Computed values

scandium aluminate perovskite (Pnma, no. 62) (compare: mixture) was studied in PBE against the same mixture, where its energy above the competing phase assemblage with the Perdew-Burke-Ernzerhof functional equals 31 meV atom⁻¹.

CsLiH2 (Fd-3m) was studied in r²SCAN, where its mean atomic volume equals 19 Å3/atom.

ThGeI6 (P-31c) was studied in r2SCAN+rVV10, where its density equals 5.22 g/cm³, its E_hull (compound itself excluded from the hull) equals 5 meV atom⁻¹ and its cohesive energy Ec equals 3.38 eV/atom.

ZrN (B1) at N richness 0.33 was studied in PBE surface energies in the Wulff construction, where its percentage of {100} facets equals 99.0 %.

Within r2SCAN+rVV10, CaPtBe (P21/c) is found to have an enthalpy of formation of -0.7 eV/atom.

selenium-doped CuI with a dopant concentration of 10^18.5 cm⁻³, grown at 350 °C and anion share 0.6 was studied in VASP (PBEsol with hybrid band edges), where its log10 of the p-type carrier density in 1/cm³ equals 18.89, its log10 of the solubility limit in cm⁻³ equals 16.79 and its dopant supersaturation equals 0.107 eV.

tetragonal EuPt2Si2 (P4/nmm, no. 129) was studied in r²SCAN, where its mean atomic volume equals 18 Å3/atom.

phosphorus-doped ZnTe with a dopant concentration of 10^17 cm⁻³, grown at 400 °C and anion share 0.3 was studied in VASP (PBEsol) (remark: in holes, at the solubility limit), where its base-10 logarithm of the doping limit per cm³ equals 19.13.